Computed values

Within HSE06 hybrid DFT, nitrogen- and chlorine-codoped monoclinic ZrO₂, space group P21/c, with N on 1.56% and Cl on 1.56% of anion sites (no external stress, supercell composition Zr₃₂O₆₂NCl) (remark: not checked against measurements) is found to have an orientationally averaged ε_∞ of 4.60.
Within GGA-PBEsol, polar orthorhombic (Pca21) HfO2 with Y on 6.25% of the cation sites and W on 3.12% of the cation sites (stress-free, one quasi-random Hf29Y2WO64 cell) (remark: not checked against measurements) is found to have an orientationally averaged ε_∞ of 5.19.
monoclinic (P21/c) Hf₀.₅Zr₀.₅O₂ where Ga occupies 3.12% of the cation sites and F occupies 1.56% of the anion sites (fully relaxed Zr₁₆Hf₁₅GaO₆₃F supercell, one special quasi-random structure) was studied in GGA-PBEsol (remark: not checked against measurements), where its orientationally averaged ε_∞ equals 5.08.
P42/nmc tetragonal Hf₀.₅Zr₀.₅O₂:(Sc,H), Sc on 3.12% of cation sites, H on 1.56% of anion sites (fully relaxed Zr₁₆Hf₁₅ScO₆₃H supercell, one special quasi-random structure) was studied in DFT-LDA (remark: not checked against measurements), where its orientationally averaged ε_∞ equals 5.43.
K-doped polar orthorhombic HfO₂ (Pca2₁) with K on 6.25% of cation sites and charge-compensating vacancies on 4.69% of O sites (fully relaxed Hf₃₀K₂O₆₁ supercell, one special quasi-random structure) was studied in GGA-PBEsol (remark: not checked against measurements; the polar phase is strongly distorted), where its orientationally averaged ε_∞ equals 4.97.
Within r2SCAN meta-GGA, Gd,Si-codoped m-Hf₀.₅Zr₀.₅O₂ (P21/c), 6.25% Gd and 3.12% Si per cation site, compensating V_O on 1.56% of O sites (fully relaxed Zr₁₅Hf₁₄Gd₂SiO₆₃ supercell, one special quasi-random structure) (remark: not checked against measurements) is found to have an orientationally averaged ε_∞ of 4.57.
praseodymium-doped Hf₀.₅Zr₀.₅O₂, monoclinic P21/c polymorph, 18.8% cation-site substitution, 4.69% of O sites vacant as compensation (fully relaxed Hf₁₃Zr₁₃Pr₆O₆₁ supercell, one special quasi-random structure) was studied in DFT-LDA (remark: not checked against measurements), where its orientationally averaged ε_∞ equals 4.96.
Within DFT-LDA, tetragonal (P42/nmc) HfO₂ co-doped with Al on 3.12% and Sc on 3.12% of the cation sites, with compensating vacancies on 1.56% of the O sites (fully relaxed Hf₃₀AlScO₆₃ supercell, one special quasi-random structure) (remark: not checked against measurements; the tetragonal cell is distorted, and is tetragonal only on average) is found to have an orientationally averaged ε_∞ of 5.08.
t-Hf₀.₂₅Zr₀.₇₅O₂:Mg (P42/nmc) with 3.12% Mg on the cation sublattice and 1.56% charge-compensating V_O on the O sublattice (fully relaxed Zr₂₄Hf₇MgO₆₃ supercell, one special quasi-random structure) was studied in r2SCAN meta-GGA (remark: not checked against measurements), where its orientationally averaged ε_∞ equals 4.93.
Mg-doped polar orthorhombic Hf₀.₇₅Zr₀.₂₅O₂ (Pca2₁) with Mg on 6.25% of cation sites and charge-compensating vacancies on 3.12% of O sites (fully relaxed Hf₂₃Zr₇Mg₂O₆₂ supercell, one special quasi-random structure) was studied in HSE06 hybrid DFT (remark: not checked against measurements), where its orientationally averaged ε_∞ equals 4.35.
Ca/W co-doped tetragonal HfO₂ (P42/nmc) with 3.12% Ca and 3.12% W on the cation sites (fully relaxed Hf₃₀CaWO₆₄ supercell, one special quasi-random structure) was studied in DFT-LDA (remark: not checked against measurements; the tetragonal cell is distorted, and is tetragonal only on average), where its orientationally averaged ε_∞ equals 5.24.
Within r2SCAN meta-GGA, La/Mo co-doped tetragonal Hf₀.₅Zr₀.₅O₂ (P42/nmc) with 12.5% La and 6.25% Mo on the cation sites (fully relaxed Hf₁₃Zr₁₃La₄Mo₂O₆₄ supercell, one special quasi-random structure) (remark: not checked against measurements; the tetragonal cell is distorted, and is tetragonal only on average) is found to have an orientationally averaged ε_∞ of 4.90.
Within DFT-LDA, P42/nmc tetragonal HfO₂:(Sc,H), Sc on 6.25% of cation sites, H on 3.12% of anion sites (fully relaxed Hf₃₀Sc₂O₆₂H₂ supercell, one special quasi-random structure) (remark: not checked against measurements; the cell is held, and may deform if free) is found to have an orientationally averaged ε_∞ of 5.25.
Within r2SCAN meta-GGA, strontium-doped Hf₀.₂₅Zr₀.₇₅O₂, monoclinic P21/c polymorph, 6.25% cation-site substitution, 3.12% of O sites vacant as compensation (fully relaxed Zr₂₃Hf₇Sr₂O₆₂ supercell, one special quasi-random structure) (remark: not checked against measurements) is found to have an orientationally averaged ε_∞ of 4.67.
Gd,Ge-codoped polar orthorhombic (Pca2_1) Hf₀.₅Zr₀.₅O₂ with Gd on 6.25% and Ge on 3.12% of the cation sites and compensating vacancies on 1.56% of the O sites (fully relaxed Zr₁₅Hf₁₄Gd₂GeO₆₃ supercell, one special quasi-random structure) was studied in GGA-PBEsol (remark: not checked against measurements), where its orientationally averaged ε_∞ equals 5.24.
Within r2SCAN+rVV10, Y-doped tetragonal HfO₂ (P42/nmc, 12.5% cation substitution, 3.12% of O sites vacant for charge compensation) with dopants sequentially filling adjacent cation planes perpendicular to the b axis of the polar phase (no external stress, supercell composition Hf₂₈Y₄O₆₂) (remark: not checked against measurements; the tetragonal cell is distorted, and is tetragonal only on average) is found to have an orientationally averaged ε_∞ of 4.62.
tetragonal (P42/nmc) ZrO2 with Ge on 6.25% of the cation sites and Sn on 6.25% of the cation sites (stress-free, one quasi-random Zr28Ge2Sn2O64 cell) was studied in HSE06 hybrid DFT (remark: not checked against measurements; the tetragonal cell is distorted, and is tetragonal only on average; the cell is held, and may deform if free), where its orientationally averaged ε_∞ equals 4.58.
Gd,Ti-codoped m-Hf₀.₅Zr₀.₅O₂ (P21/c), 6.25% Gd and 3.12% Ti per cation site, compensating V_O on 1.56% of O sites (fully relaxed Zr₁₅Hf₁₄Gd₂TiO₆₃ supercell, one special quasi-random structure) was studied in r2SCAN meta-GGA (remark: not checked against measurements), where its orientationally averaged ε_∞ equals 4.68.
Within DFT-LDA, tetragonal (P42/nmc) HfO₂ doped with Ca on 3.12% of the cation sites, with compensating vacancies on 1.56% and uncompensated vacancies on 1.56% of the O sites (fully relaxed Hf₃₁CaO₆₂ supercell, one special quasi-random structure) (remark: not checked against measurements; the tetragonal cell is distorted, and is tetragonal only on average) is found to have an orientationally averaged ε_∞ of 5.30.
P42/nmc tetragonal Hf₀.₅Zr₀.₅O₂:(Al,H), Al on 3.12% of cation sites, H on 1.56% of anion sites (fully relaxed Zr₁₆Hf₁₅AlO₆₃H supercell, one special quasi-random structure) was studied in GGA-PBEsol (remark: not checked against measurements; the cell is held, and may deform if free), where its orientationally averaged ε_∞ equals 5.35.
t-ZrO₂ (P42/nmc) doped with N and Cl at 3.12% and 3.12% of the anion positions, respectively (no external stress, supercell composition Zr₃₂O₆₀N₂Cl₂) was studied in HSE06 hybrid DFT (remark: not checked against measurements; the tetragonal cell is distorted, and is tetragonal only on average), where its orientationally averaged ε_∞ equals 4.78.
La/P co-doped tetragonal HfO₂ (P42/nmc) with 3.12% La and 3.12% P on the cation sites (fully relaxed Hf₃₀LaPO₆₄ supercell, one special quasi-random structure) was studied in r2SCAN+rVV10 (remark: not checked against measurements; the tetragonal cell is distorted, and is tetragonal only on average), where its orientationally averaged ε_∞ equals 4.67.
Within r2SCAN+rVV10, Sr,Nb-codoped polar orthorhombic HfO₂ (Pca2₁) with 6.25% Sr and 12.5% Nb on the cation sites (fully relaxed Hf₂₆Nb₄Sr₂O₆₄ supercell, one special quasi-random structure) (remark: not checked against measurements) is found to have an orientationally averaged ε_∞ of 4.90.
Within GGA-PBEsol, monoclinic (P21/c) Hf0.5Zr0.5O2 with Sc on 3.12% of the cation sites and F on 1.56% of the anion sites (stress-free, one quasi-random Zr16Hf15ScO63F cell) (remark: not checked against measurements) is found to have an orientationally averaged ε_∞ of 5.09.